{"compound": "NaCd2InS4", "space_group": "I-42m", "method": "PBEsol", "CBM effective mass [mₑ]": 0.18}
{"compound": "orthorhombic Ga2In2P3As", "space_group": "Amm2", "system": "neutral Ga monovacancy (next to 2 As and 2 P), periodic cell with 32 atoms", "method": "r2SCAN", "mean outward NN displacement Δr around the defect [angstrom]": -0.156, "maximum atomic displacement in the host lattice [angstrom]": 0.261}
{"compound": "hexagonal BaGeAs", "space_group": "P-6m2", "method": "PBEsol", "DOS near E_F (about ±0.2 eV) [states/eV per atom]": 0.447, "⟨v_F⟩ [10⁵ m/s]": 6.548}
{"compound": "triclinic In4Ba9N", "space_group": "P-1", "system": "neutral Ba monovacancy (3-fold site), periodic cell with 28 atoms", "method": "r2SCAN", "DOS near E_F (about ±0.4 eV) [states/eV per atom]": 1.005}
{"compound": "PtNi3", "space_group": "R-3m", "system": "(11-20) surface, 3.9 Å film", "method": "PBEsol", "magnetic moment [Bohr magnetons per atom]": 0.7}
{"compound": "orthorhombic WYC2 (110)", "space_group": "Pnma", "system": "7.2 Å slab", "method": "WC", "vacuum work function [eV]": 3.8}
{"compound": "rhombohedral AlTi2C", "space_group": "R3m", "system": "vanadium dopant on a Ti site (site 1 of 2), 1 of 14 replaced", "method": "r2SCAN+D3(BJ)-ATM", "ΔE_sub [eV]": 0.4}
{"compound": "MgLa2SiO6", "space_group": "R-3", "system": "Cu substituting for Mg, 1 in 7", "method": "CAM-B3LYP", "remark": "doubtful", "calculated largest energy gap near the Fermi level [eV]": 6.407}
{"compound": "tetragonal Ag2PdY3 (110)", "space_group": "P4/mmm", "system": "5.0 Å slab", "method": "optB86b-vdW", "remark": "doubtful: it includes the strain energy of another functional's geometry", "γ_surf [J m⁻²]": 1.2}
{"compound": "Ca2Hf3O8", "space_group": "C2/m", "system": "(110) surface, 5.5 Å film", "method": "N12", "ionization potential (IP) [eV]": 5.7}
{"compound": "orthorhombic SnZnCu2Se2Te2", "space_group": "Fmm2", "method": "r2SCAN", "DOS near E_F (about ±0.4 eV) [states/eV per atom]": 0.141}
{"compound": "AuAsO3", "space_group": "C2/m", "system": "(100) surface, 4.8 Å film", "method": "HISS+SOC", "electron affinity (EA) [eV]": 4.4}